First-principles data

Task: estimate the HSE06 result for the (111) surface of Sc6Sn2O (Fm-3m) (5.1 Å film) (remark: doubtful: it includes the strain energy of another functional's geometry).
Answer: surface energy σ 1.10 J/m^2

Q: What does LDA give for the Fe_W defect in tungsten boride W2B (No. 140) (with 25% iron)?
A: The density of states within about 0.4 eV of the Fermi energy is 0.671 states/eV per atom, the spin polarization near the Fermi level is -13.56 %, the cell spin magnetic moment is 0.506 μ_B and the maximum site-projected spin moment is 0.516 μ_B.

Task: estimate the r2SCAN result for Pt6S7O (No. 155).
Answer: mean atomic volume 18.7 Å³/atom

Task: estimate the rSCAN result for the Ta-V-Mn compound Ta2VMn3 (No. 194) (remark: doubtful).
Answer: net spin moment 0.69 μB/atom

Q: What does PBEsol give for the Bi_Se defect in ordered AgIn0.5Ga0.5SeTe (No. 5) (1 out of 8)?
A: The substitution energy E_sub is 1.59 eV.

Q: What does WC give for a (100) slab of Ca-La-Zn compound CaLaZn (No. 107) (7.2 Å thin film) (remark: doubtful: it includes the strain energy of another functional's geometry)?
A: The surface energy σ is 1.08 J/m^2.

Task: estimate the PBEsol result for In substituting for Ge (next to 2 Ge, 2 Ta and 7 V) in Ta3V7Ge6 (P-62m) (1 in 12).
Answer: density of states within about 0.4 eV of the Fermi energy 0.731 states/eV per atom

Task: estimate the PBEsol result for the V_Ti× defect (site 2 of 2) in niobium tungsten titanium oxide NbWTi2O8 (No. 35) (24 atoms/cell).
Answer: density of states within about 0.4 eV of the Fermi energy 0.363 states/eV per atom

Q: What does r2SCAN give for Cu2GeS3 (No. 36)?
A: The electron effective mass m* is 0.15 m_0.

Task: estimate the r2SCAN result for Hf2CrRh (P4/mmm).
Answer: mean atomic volume 16.9 Å³/atom

Task: estimate the MS-PBEl result for a two-dimensional structure of zirconium telluride ZrTe2 (No. 166) (1L nanosheet).
Answer: theoretical energy gap 0.00 eV

Task: estimate the HSE06 result for the Cd_Cr defect in silver chromium titanium sulfide AgCrTiS4 (No. 10) (1 out of 4).
Answer: theoretical largest eigenvalue gap in the neighborhood of the Fermi level 0.467 eV, cell spin magnetic moment 8 μ_B and maximum site-projected spin moment 3.020 μ_B

Q: What does r2SCAN+rVV10 give for a (110) slab of Fe-Pt-Ni compound FePt4Ni4 (No. 139) (11.1 Å thin film)?
A: The work function φ is 5.28 eV.

Q: What does PBEsol give for MgHg3S3Se (R3m)?
A: The shear modulus (VRH average) is 15.39 GPa, the Hill Young's modulus E_H is 42.33 GPa, the C11 is 83.13 GPa, the C12 is 46.80 GPa, the C13 is 40.34 GPa and the C33 is 86.48 GPa.

Q: What does LDA give for a two-dimensional structure of vanadium nickel telluride VNi2Te3 (No. 11) (1L nanosheet)?
A: The work function φ is 4.70 eV.

Task: estimate the SevenNet-0 (machine-learned potential) result for a SrHOCl(11-20) slab (No. 186) (10.3 Å thin film).
Answer: surface energy σ 0.41 J/m^2